Computed values

[r2SCAN+rVV10] ZrO₂:Mg (Pca2₁, 3.12% cation-site substitution, 1.56% of O sites vacant for charge balance), (111) film at 0% biaxial strain, one quasi-random Zr31MgO63 cell (remark: not checked against measurements): unit-cell parameter a = 5.264 Å, lattice parameter b = 5.064 Å, lattice parameter c = 5.091 Å
[DFT-PBEsol] α-cristobalite SiO2(101) with 4.9 NH2 per nm², band of the antisymmetric N-H stretch of weakly hydrogen-bonded NH2 bonded to Si (3 modes per cell) at the reacting site before the step N-H* + Hf(NEtMe)4 → N-Hf(NEtMe)3* + HNEtMe, 1.6 nm² cell (remark: not checked against measurements; one of several forms of this termination): infrared band strength per cell for out-of-plane polarisation = 22 km/mol
[rev-vdW-DF2] adsorbate-free Ir(111) surface, ordered monolayer of the phosphonic acid C12H27O3P (R-PO(OH)2 → RPO3H* + ½ H2, R = dodecyl), 4.49 molecules per nm², 2 per cell: count of tail torsion angles in the gauche state = 0 per cell, mean molecule–substrate bond count = 2 per molecule, mean bond length between adsorbate O and surface Ir = 2.19 Å
[CCSD(T)//ωB97X-D3(BJ)] the gas-phase dissociative electron attachment e⁻ + TeH(NEtMe) → Te(NEtMe) + H⁻ (remark: not checked against measurements): Eth (thermochemical, 0 K) = 1.81 eV
[DFT-HSE06] α-Al2O3 (R-3c), Ge on Al's site next to interstitial H, charge -1, spin 1/2, about C3 symmetry, nucleus: Al with 6 O at 1.80 to 1.99 Å, 3.83 Å from the atom with the most spin, mean of 3 alike (remark: the isotropic part lacks core polarization): aluminum-27 A-tensor principal value closest to zero = 3.07 MHz, ²⁷Al principal hyperfine constant Aii (middle in magnitude) = 3.58 MHz, largest-magnitude principal component of A(²⁷Al) = 4.99 MHz
[optB88-vdW//rev-vdW-DF2] SiBr₃ adsorbed on the Si-terminated (112) surface of tetragonal MoSi₂ (remark: the same calculation in rev-vdW-DF2 missed its lab check): E_f [HBr(g)/SiH₄(g)/H₂(g) reference] = -3.74 eV
[PBE0-D3(BJ)//ωB97X-D3(BJ)] gaseous AlCl3(NH3), name: amminetrichloroaluminium (remark: not checked against measurements): vertical ionization energy = 10.48 eV, ionization energy (adiabatic) = 10.10 eV, VEA = 0.24 eV, EA (adiabatic) = 0.40 eV, negative-ion vertical detachment energy = 0.46 eV
[optB88-vdW] atomic Br adsorbed on bare C54-TiSi2(001), coverage 0.64 per nm² (remark: the clean slab may have lower forms; the thin slab distorts; the surface is metastable, as it has a lower form; a bond of the surface opens): shortest adsorbate–surface Br–Ti distance = 2.66 Å
[scalar-relativistic r2SCAN] isolated neutral Cr–Re atom pair, lowest electronic state found: energy of the next electron configuration found above the lowest at 1.4 Å separation = 0.30 eV, energy of the next electron configuration found above the lowest at 1.5 Å separation = 0.10 eV, energy of the next electron configuration found above the lowest at 1.6 Å separation = 0.04 eV, energy of the next electron configuration found above the lowest at 1.8 Å separation = 0.14 eV, energy of the next electron configuration found above the lowest at 2 Å separation = 0.42 eV
[HSE06 (partly with r2SCAN force constants) + T-matrix and Boltzmann transport] 3C-silicon carbide, Bi_C, charge +1, no free-carrier scattering (remark: the same calculation in r2SCAN missed its lab check on dopants that give free carriers; the defect's scattering is probably a little low): defect density threshold for 10% suppression of κph at T = 300 K = 1.8e+18 cm⁻³, defect density threshold for 50% suppression of κph at T = 300 K = 2.9e+19 cm⁻³
[DD-PBE0 on HSE06 geometries] zinc-blende SiGe, B_Ge–Va_Si center, an ordered alloy, charge 0, spin 1/2, about Cs symmetry, nucleus: Si with 4 Ge at 2.40 to 2.41 Å, 2.4 Å from the atom with the most spin, mean of 2 alike (remark: the isotropic part lacks core polarization): isotropic ²⁹Si hyperfine parameter A_iso = -8.27 MHz, ²⁹Si dipolar hyperfine coupling T (A∥ = a_iso + 2T) = -4.07 MHz
[r2SCAN-D4//ωB97X-D3(BJ)] gaseous BCl2Br, name: bromodichloroborane (remark: not checked against measurements): EA (adiabatic) = 0.80 eV, negative-ion vertical detachment energy = 1.93 eV
[optB88-vdW//rev-vdW-DF2] cyclo[CH(SiCl)CHCHCHCH](ads) → cyclo[CH(Si)CHCHCHCH](ads) + Cl(ads) over Si-terminated NbSi₂ (101̄2) (remark: the same calculation in rev-vdW-DF2 missed its lab check; the barrier may be too low, as DFT didn't follow the whole path): Ea from the adsorbed reactant = 0.50 eV
[rev-vdW-DF2] Mo(CH₃C(CH₂)(CH₃)N)* on Mo(321): longest C–C bond in the adsorbed species = 1.55 Å, carbon–nitrogen bond length in the adsorbate = 1.48 Å
[r2SCAN+rVV10] amorphous SiO₂ (OH/Si = 1/6, modeled as Si₃₆O₇₅H₆), one HCl molecule, at one cell's bottleneck, centred 2.42 Å from the nearest atom of the undisturbed glass, closest contact H to O 2.29 Å, at the transition state (remark: the glass is a bond-switching model; a lower path may be missing): total Bader charge of the molecule = 0.01 e, intramolecular bond distance = 1.285 Å, max. atomic displ. (host atoms) = 0.36 Å, glass strain energy = 0.24 eV
[DFT-PBEsol] perovskite SrTiO₃ with 3 Ti replaced by Zr in a supercell of 8 formula units, one quasi-random cell, stress-free, space group P1, pseudocubic axes a ≤ b ≤ c (remark: not checked against measurements; omits the quantum motion that keeps real SrTiO3 non-polar; includes local shifts around the defects): average polar displacement of Ti along a = 0.092 Å, average b-axis polar displacement of titanium atoms = 0.092 Å, mean polar off-centring of titanium along the c axis = 0.053 Å
[B3LYP-D4/C-PCM with no outer waters] Al(C₄H₅O₆)(H₂O)₄²⁺ (aq), octahedral, singlet, ligand bound by 1 alcohol OH and 1 carboxyl O, protonated at alcohol O, carboxyl O and coordinated alcohol O; ligand, in any protonation state: L-tartrate: bond length r(Al–O) to the ligand's carboxyl group = 1.851 Å, bond length from Al to the ligand's alcohol OH = 1.915 Å, shortest Al–Ow bond distance = 1.892 Å, maximum Al–O(water) bond length = 1.931 Å
[PBE0-D3(BJ)//ωB97X-D3(BJ)] the gas-phase dissociative ionization e⁻ + MoCp2(OH) → MoCp2⁺ + OH + 2 e⁻ (remark: not checked against measurements): Eth (thermochemical, 0 K) = 8.82 eV
[r2SCAN with HSE06 band edges] B-tantalum pentoxide (C2/c), Moᵢ (remark: a lower state may be missing; an unsure finite-size correction): zero-phonon transition energy for electron capture by the q = +5 defect = 2.42 eV, Franck-Condon shift dFC for capture of an electron by a center of charge +5 = 0.93 eV, average phonon energy ⟨ħω⟩ for electron trapping at a defect of charge +5 = 69 meV, Huang–Rhys factor S (lower bound, electron capture, q = +5) = 13.5, classical electron capture barrier ΔEb (initial charge +5) = 0.60 eV, free-to-bound emission linewidth at 300 K (electron capture in charge state +5) = 0.64 eV
[DFT-r2SCAN] monoclinic hafnium oxide (P2₁/c), baddeleyite structure, axes a < b < c, β = 100°, in tension along [001], other stresses relaxed: ΔV/V0 at 1% tensile strain = 0.6 %, ΔV/V0 at 2.5% tensile strain = 1.3 %, ΔV/V0 at 5% tensile strain = 2.5 %, ΔV/V0 at 6.2% tensile strain = 3.2 %, ΔV/V0 at 7.2% tensile strain = 3.8 %, ΔV/V0 at 7.5% tensile strain = 3.9 %
[DFT-HSE06] zinc-blende AlAs (F-43m), H on As's site, with the pure elements as reservoirs (remark: not checked against measurements): defect formation enthalpy with the Fermi energy at midgap = 3.87 eV, favoured charge state with the Fermi energy at the middle of the band gap = 0.00 e, formation energy at the VBM for charge state +2 = 2.07 eV, formation energy at the VBM for charge state 0 = 3.87 eV, formation energy at the VBM for charge state -1 = 5.58 eV, formation energy at the VBM for charge state -2 = 7.45 eV
[r2SCAN with semicore states] amorphous Ga-Zn mixed oxide with a molar Ga-to-Zn ratio of 5:1, O atom (bonded to 3 Ga at 1.85 to 1.91 Å), defect-free, quenched sample 2 (remark: such values missed their lab check; a learned potential made the glass): ¹⁷O quadrupolar coupling constant C_Q = 5.99 MHz
[DFT-PBEsol] wurtzite AlN with 8.33% In and 8.33% La on the cation sublattice, stress-free, one quasi-random Al40In4La4N48 cell: ε11^S (static, ⊥ c) = 10.46, static dielectric tensor component ε33 at fixed strain = 12.23
[DFT-r2SCAN] Co at the Σ7 (321)[-111] symmetric tilt grain boundary in bcc W, substituting for W, 2.66 solute atoms per nm² (remark: the functionals differ on the solute's moment): μ(Co solute) = 1.32 Bohr magnetons